DFT results

crystal; system; method; remark; result
hydroxylated β-Ga2O3(010) surface with 5.8 terminal and 5.8 bridging OH groups per nm²; "surface Ga atom (bonded to 5 O, and to Cl of the adsorbate; 1.8 Å below the adsorbate-free surface's top heavy atom) beside the adsorbed product of the step O-H* + AlCl3 → O-AlCl2* + HCl, θ = 0.73 nm⁻²"; r2SCAN ΔSCF on r2SCAN+rVV10 geometries; "its lab check passed, but had no case like this; the product may have lower forms"; "XPS chemical shift of Ga 2p3/2 from the substrate component 0.07 eV; Ga 2p3/2 CLS in the initial-state approximation, relative to the substrate peak -0.03 eV; final-state contribution to the Ga 2p3/2 core-level shift relative to the substrate peak 0.10 eV"
pristine GaN(10-10); "surface Ga atom (bonded to 3 N, and to C of the adsorbate; 0.1 Å above the adsorbate-free surface's top heavy atom) beside intact adsorbed AlMe3, θ = 1.01 nm⁻²"; PBEsol ΔSCF on r2SCAN+rVV10 geometries; "its lab check passed, but had no case like this; partly dissociated, with a bond stretched by over 18%; at best metastable, as a reacted form is lower"; XPS chemical shift of Ga 2p3/2 from the substrate component -0.22 eV